Calculated properties

## ordered ZnS₀.₅Se₀.₅ in I4̄2d
PBEsol results
remark: without LO-TO splitting
maximum zone-center phonon frequency (no LO-TO splitting): 314 cm^-1

## In₂Al₃P₄Sb in P1
r2SCAN results
V/N: 24.0 Å³ per atom

## In₂SeBr₄ in I4/mmm
r2SCAN results
harmonic mean of the directional hole effective masses: 0.409 m_e

## Pd₂VTaSi₄ in P4/mmm
r2SCAN results
lowest optical-branch frequency at the BZ center (negative for an imaginary mode): 55.65 cm^-1

## PbSn₂Si in I4̄2d, +2% axial strain in the [110] direction
r2SCAN results
a-axis length: 6.455 Å
unit-cell edge length c: 12.51 Å
density: 6.024 g/cm³
⟨dNN⟩: 2.696 Å
d_min(Sn–first shell): 2.626 Å
longest center-to-vertex distance in the Sn coordination polyhedron: 2.924 Å

## Pt₇Zr in Fm3̄m
PBEsol results
E_form: -0.50 eV atom⁻¹

## NbVB8 in C2/m, at 12 GPa
revTPSS results
mean density of states in a window of roughly ±0.2 eV centred on EF: 0.289 states/eV per atom

## LaGa2Al4 in Cmmm
LDA results
mean density of states in a window of roughly ±0.2 eV centred on EF: 0.577 states/eV per atom